First-principles data

At the r²SCAN level, ordered GeZr0.5Ti0.5O3 in I4mm shows a hole mass (harmonic mean over directions) of 0.678 m_e.
At the SevenNet-0 (machine-learned potential) level, ScTaO2S2 in R-3m shows a volume of 15.4 Å³ per atom.